According to r2SCAN, SrPbHg2F8 (I-4m2) has a NN Hg–F separation of 2.43 Å, a NN Sr–F separation of 2.49 Å and a NN Pb–F separation of 2.52 Å.
According to r2SCAN, ordered AuSn0.5Ge0.5 (R-3m) has a NN Au–Ge separation of 2.68 Å and a NN Au–Sn separation of 2.85 Å.
According to r²SCAN+rVV10, Cs3U3SnS8 (R-3m) has a NN U–S separation of 2.73 Å, a NN Sn–S separation of 2.88 Å and a NN Cs–S separation of 3.48 Å.
According to r2SCAN, Ba3SrZn4 (P4/mmm) has a NN Sr–Zn separation of 3.38 Å and a NN Ba–Zn separation of 3.50 Å.